At the GGA-PBE level, bcc Sn (space group Im-3m) shows a D(E) averaged from about 0.2 eV below to about 0.2 eV above E_F of 0.603 states/eV per atom and a mean carrier speed at the Fermi energy of 14.19 10⁵ m/s.

According to GGA-PBEsol, Li2NF (space group P-6m2) has a D(E) averaged from about 0.2 eV below to about 0.2 eV above E_F of 0.106 states/eV per atom.

At the BLYP level, ε-Cu3Sn (space group Pmmn) (-2% uniaxial strain along [001]) shows a D(E) averaged from about 0.2 eV below to about 0.2 eV above E_F of 0.282 states/eV per atom, an energy relative to the unstrained structure of 1.115 meV/atom and a stress along the uniaxial loading direction (positive for tension) of -1.125 GPa.

According to rSCAN, TaHf3Si3Ge (space group Pm) (same cell size and shape as TaTi3Si3Ge) has a D(E) averaged from about 0.2 eV below to about 0.2 eV above E_F of 0.417 states/eV per atom.